compound, symmetry, system, functional, remark, result
Pt3Pd7, P-1, -, SOGGA11, -, average DOS within approximately ±0.4 eV of the Fermi level 1.674 states/eV per atom
hexagonal LaCo₄B, P6/mmm, "point defect Y_La (18-fold site), substitution level 1/6", PBEsol, -, average DOS within approximately ±0.4 eV of the Fermi level 1.147 states/eV per atom; spin polarization near the Fermi level -53.77 %; net spin magnetisation per cell 19.64 Bohr magnetons; largest atomic spin magnetic moment 1.577 Bohr magnetons
monoclinic HgPb₂Br₄, C2/m, "(110) slab, slab thickness = 8.4 Å", HSEsol, -, IP 6.44 eV
cubic Fe₄RhPt, F-43m, "point defect Rh_Pt⁰, pure-element reservoirs, 24-atom supercell", vdW-DF-cx, doubtful: it includes the strain energy of another functional's geometry, defect formation enthalpy ΔH_f 0.64 eV
triclinic K₂MnHgCl₆, P-1, "(110) slab, slab thickness = 3.6 Å", PET-OMat-S (machine-learned potential), not the ground state, surface energy σ 0.10 J m-2
monoclinic PtPdIn, C2/m, -, r2SCAN, -, cell length a 8.757 angstrom; b lattice parameter 4.129 angstrom; unit-cell edge length c 5.670 angstrom
Zr2Sn, Pnma, "(100) surface, 11.8 Å film", HISS, -, average DOS within approximately ±0.2 eV of the Fermi level 0.708 states/eV per atom
tetragonal Hf₃Co₂Cu, P4/mmm, "(110) slab, slab thickness = 8.9 Å", HSE06, -, electron work function 3.90 eV